DFT results

* Ag1 Al1 In1 Li1 S4 [I-4], +0.75% [001]/[100] shear strain: HSE06 calculated Eg (direct) 3.078 eV, E_strain 0.114 meV/atom, shearing stress 0.220 GPa